Within HSE06 (33% exact exchange in cubic BN) defect energies in mass action, BAs doped to 10^18.8 cm⁻³ with beryllium, grown at 900 °C in 10^−3 bar of hydrogen with the anion chemical potential a fraction 0.5 of the way from the anion-poor to the anion-rich limit, and subsequently annealed at 575 °C (remark: in holes, at the solubility limit) is found to have a log10 of the maximum achievable doping in cm⁻³ of 19.02. GaSb, doped with 10^19 cm⁻³ Zn, grown at 700 °C with anion share 1 was studied in HSE (33% exact exchange) defect energies in mass action (remark: in holes, at the solubility limit), where its log10 of the maximum achievable doping in cm⁻³ equals 20.47. InSe-based alloy (GaSe fraction: 10%, dopant: Cd, doping level: 10^16.65/cm³, growth temp.: 650 °C, anion share: 0.75) was studied in our DFT code (r2SCAN) (remark: in holes, at the solubility limit), where its log10 of the maximum achievable doping in cm⁻³ equals 17.86. Within VASP (PBEsol with hybrid band edges), a crystal of germanium grown at 600 °C with gallium impurities at a density of 10^19.7 cm⁻³ (remark: in holes, at the solubility limit) is found to have a log10 of the maximum achievable doping in cm⁻³ of 20.39. SnS with dopant densities of 10^19.42 cm⁻³ for Na and 10^20.7 cm⁻³ for Pb after growth at 200 °C with anion share 1 was studied in VASP (PBEsol) (remark: in holes, at the solubility limit), where its log10 of the maximum achievable doping in cm⁻³ equals 19.81. Within VASP (PBEsol), diamond (C) containing 10^19 B atoms/cm³ after growth at 800 °C (remark: in holes, at the solubility limit) is found to have a log10 of the maximum achievable doping in cm⁻³ of 17.09. GaAs-based alloy (GaP fraction: 10%, dopant: Be, doping level: 10^16.91/cm³, growth temp.: 670 °C, anion share: 0.1) was studied in VASP (PBEsol with hybrid band edges) (remark: in holes, at the solubility limit), where its log10 of the maximum achievable doping in cm⁻³ equals 18.87. niobium-doped MoSe2 containing 30 mol% MoS2, with a dopant concentration of 10^19.5 cm⁻³, after growth in 10^−4 bar of hydrogen at 900 °C and anion share 1 followed by annealing at 550 °C was studied in VASP (PBEsol with hybrid band edges) (remark: hydrogen from H2 or its compound with the anion, whichever gives it the lower chemical potential; in holes, at the solubility limit), where its log10 of the maximum achievable doping in cm⁻³ equals 19.63. SnO, doped with 10^16 cm⁻³ Na, grown at 500 °C with anion share 0 was studied in our DFT code (r2SCAN) (remark: in holes, at the solubility limit), where its log10 of the maximum achievable doping in cm⁻³ equals 19.79. Within our DFT code (r2SCAN), 10^19.8 cm⁻³ Nb-doped MoS2 from growth at 1100 °C and anion share 0.95 (remark: in holes, at the solubility limit) is found to have a log10 of the maximum achievable doping in cm⁻³ of 20.81. a crystal of silicon grown at 900 °C with gallium impurities at a density of 10^20.4 cm⁻³ was studied in VASP (PBEsol with hybrid band edges) (remark: in holes, at the solubility limit), where its log10 of the maximum achievable doping in cm⁻³ equals 19.47. CuGaS2, doped with 10^18 cm⁻³ Zn, grown at 900 °C with anion share 1 and copper share 1 was studied in our DFT code (r2SCAN) (remark: in holes, at the solubility limit), where its log10 of the maximum achievable doping in cm⁻³ equals 21.18.